DFT results

1. ordered Zr0.25Ti0.75O2 in C222: PET-OMat-S+D3(BJ) (machine-learned potential) volume 12.2 Å³ per atom
2. CdMg8O10Zn in R-3m: PBE lattice constant a 3.043 Å, lattice constant c 75.10 Å, density 4.401 g/cm³, mean distance to the nearest neighbour 2.142 Å